DFT results

Crystal	Space group	System	Theory	Result	experiment
NiRhO3	R3c	-	DFT (r2SCAN)	density 7.10 g/cm³; energy above competing phases 24 meV/atom; cohesive energy 4.74 eV/atom; states at Fermi level 0.20 per eV per atom	-
monoclinic Cd(OH)2	-	-	r²SCAN+D3	density 4.95 g/cm³; energy above competing phases -27 meV/atom	density = 4.81 g/cm³ (γ, monoclinic Im, powder, directly measured density, not X-ray)
Cu2MgTiO4	P2/m	no spin	DFT (r2SCAN)	density 4.84 g/cm³; cohesive energy 5.38 eV/atom	-
PdZn2	Pnma	-	DFT (r2SCAN)	density 9.39 g/cm³; cohesive energy 2.78 eV/atom; states at Fermi level 0.333 per eV per atom	-
YNi9Si4	I4/mcm, No. 140	-	DFT (r2SCAN)	density 7.21 g/cm³; energy above competing phases 9 meV/atom; cohesive energy 5.20 eV/atom; states at Fermi level 0.69 per eV per atom	-
Cu2GeTe2	R-3m, No. 166	-	rev-vdW-DF2	density 6.74 g/cm³; energy above competing phases 110 meV/atom; states at Fermi level 0.01 per eV per atom	-
Fe2Ru6AlSi3	P4/mmm, No. 123	-	DFT (r2SCAN)	density 9.02 g/cm³; energy above competing phases 49 meV/atom; cohesive energy 5.90 eV/atom; states at Fermi level 0.35 per eV per atom	-
TlBiOF2	Pm, No. 6	-	DFT (r2SCAN)	density 8.07 g/cm³; cohesive energy 3.59 eV/atom	-
BaFe2O4	Cmc21, No. 36	-	DFT (r2SCAN)	density 4.83 g/cm³; energy above competing phases -56 meV/atom; cohesive energy 5.42 eV/atom	density = 4.806 g/cm³ (orthorhombic, X-ray density, XRD Rietveld refinement)
SrMg3TiN4	Cm, No. 8	-	DFT (r2SCAN)	density 3.64 g/cm³; energy above competing phases 35 meV/atom; cohesive energy 4.65 eV/atom	-
BaW3O9	P6/mmm, No. 191	-	DFT (r2SCAN)	density 7.52 g/cm³; cohesive energy 6.40 eV/atom; states at Fermi level 0.391 per eV per atom	-
NaNH2	I-4, No. 82	-	DFT (r2SCAN)	density 1.32 g/cm³; energy above competing phases 20 meV/atom; cohesive energy 3.03 eV/atom	NaNH2 (Fddd): density = 1.37 g/cm³